Calculated properties

## C22H24O16Pr2 (P-1)
r²SCAN+rVV10 results
praseodymium 5d occupation number per atom: 1.1
band center ε_5d − E_VBM of occupied Pr states: -3.73 eV
hydrogen 1s occupation number per atom: 0.6
band center ε_1s − E_VBM of occupied H states: -5.31 eV
carbon 2p occupation number per atom: 2.6
band center ε_2p − E_VBM of occupied C states: -4.48 eV

## Ti5RhGa2 (I4/mmm)
r2SCAN results
titanium 3d occupation number per atom: 2.9
band center ε_3d − EF of occupied Ti states: -1.56 eV
rhodium 4d occupation number per atom: 8.2
band center ε_4d − EF of occupied Rh states: -3.55 eV
gallium 4s occupation number per atom: 1.2
band center ε_4s − EF of occupied Ga states: -7.02 eV

## alpha-cesium lead bromide
r²SCAN+rVV10 results
cesium 5p occupation number per atom: 6.0
band center ε_5p − E_VBM of occupied Cs states: -8.52 eV
lead 6s occupation number per atom: 1.9
band center ε_6s − E_VBM of occupied Pb states: -7.30 eV
lead 6p occupation number per atom: 1.5
bromine 4p occupation number per atom: 5.5

## Ta7B4C4 (Immm)
r2SCAN results
tantalum 5d occupation number per atom: 3.8
band center ε_5d − EF of occupied Ta states: -4.50 eV
boron 2p occupation number per atom: 2.5
carbon 2p occupation number per atom: 3.4
band center ε_2p − EF of occupied C states: -5.04 eV

## Ba2Cu2VF12 (P-1)
r²SCAN+U results
barium 5p occupation number per atom: 6.0
band center ε_5p − E_VBM of occupied Ba states: -10.17 eV
copper 3d occupation number per atom: 9.1
band center ε_3d − E_VBM of occupied Cu states: -3.06 eV
vanadium 3d occupation number per atom: 2.7
band center ε_3d − E_VBM of occupied V states: -4.08 eV

## CeOBr2 (P63/mmc)
r²SCAN+rVV10 results
bromine 4p occupation number per atom: 5.2
band center ε_4p − E_VBM of occupied Br states: -1.51 eV

## NbVCo2Si2 (Pm)
r2SCAN results
niobium 4d occupation number per atom: 4.3
band center ε_4d − E_VBM of occupied Nb states: -2.39 eV
vanadium 3d occupation number per atom: 3.9
band center ε_3d − E_VBM of occupied V states: -1.61 eV
cobalt 3d occupation number per atom: 7.9
band center ε_3d − E_VBM of occupied Co states: -1.91 eV

## Ba2AgAu3Bi4 (P-4m2)
r²SCAN+rVV10 results
barium 5p occupation number per atom: 6.0
band center ε_5p − EF of occupied Ba states: -14.12 eV
silver 4d occupation number per atom: 9.9
band center ε_4d − EF of occupied Ag states: -4.92 eV
gold 5d occupation number per atom: 9.7
band center ε_5d − EF of occupied Au states: -4.72 eV

## FrRb2SiF7 (P4/mbm)
r2SCAN results
rubidium 4p occupation number per atom: 6.0
band center ε_4p − E_VBM of occupied Rb states: -8.42 eV
silicon 3p occupation number per atom: 0.6
band center ε_3p − E_VBM of occupied Si states: -5.71 eV
fluorine 2p occupation number per atom: 5.7
band center ε_2p − E_VBM of occupied F states: -3.24 eV

## Cm5O4(SeO3)2Cl3 (C2/m)
r2SCAN results
chlorine 3p occupation number per atom: 5.5
band center ε_3p − E_VBM of occupied Cl states: -2.37 eV
oxygen 2p occupation number per atom: 4.8
band center ε_2p − E_VBM of occupied O states: -3.40 eV

## MnInHfS3 (Cmcm)
r2SCAN results
sulfur 3p occupation number per atom: 4.7
band center ε_3p − EF of occupied S states: -4.51 eV

## Mg2Pd3Au3 (Pmmm)
r2SCAN results
palladium 4d occupation number per atom: 9.5
band center ε_4d − EF of occupied Pd states: -2.42 eV
gold 5d occupation number per atom: 9.8
band center ε_5d − EF of occupied Au states: -4.49 eV